Crystal, System, Method, Remark, Result
4H-silicon carbide, "Ir at an interstitial site (Ir_i), 4H polytype, charge 0, spin 1/2, about C1 symmetry, nucleus: C with 4 Si at 1.82 to 1.90 Å, 2.84 Å from the atom with the most spin", r2SCAN on HSE06 geometries, in a test radical the isotropic part was over 25% off the all-electron value, isotropic HFCC for ¹³C 20.4 MHz; anisotropic ¹³C HFC A_aniso (A∥ = A_iso + 2A_aniso) 3.24 MHz
C on Si's site with added H near the interface of SiO2 on 4H-SiC(11-20), 0.9 Å into the 4H-SiC from interface 1, HISS, one site in one model; not checked against measurements, "passivation energy (negative if exothermic) relative to molecular H2, for EF at the 4H-SiC mid-gap -0.44 eV"
amorphous-phase Y2Si2O7, "reaction Si-O + HF → Si-F + H-O of one molecule with one Si-O bond, at one Si–O bond, 1.57 Å long, picked to give a low transition state, the attacked Si bound to 4 O and the leaving O bound to 1 Si and 2 Y at 125° and 140° to the bond, once reacted", r2SCAN+rVV10, a learned potential made the glass; other bonds change too; the attacked bond doesn't fully break, distance between the attacked Si and the leaving O 1.63 Å; Si–F distance (attacked atom to the molecule's F) 1.80 Å; distance between the F of the molecule and the transferred H 2.02 Å; separation between the departing oxygen and the hydrogen being transferred 1.04 Å
chd(ads) → cyclo[CH2CHCHCHCHCH](ads) + H(ads) on CH2CHCH2-precovered Rh(111) (3.0 CH2CHCH2 per nm²), "1.01 nm² cell, chd: 1,3-cyclohexadiene", r2SCAN+rVV10//rev-vdW-DF2, "the same calculation in rev-vdW-DF2 missed its lab check on clean surfaces' barriers; the barrier may be too high, as the path starts above the reactants' lowest state; the layer rearranges into a higher form than its reference, and a lower one may exist; any barrier to entering the layer is left out; the slab's lower magnetic state isn't used", ETS − E(gas-phase reactant) -1.32 eV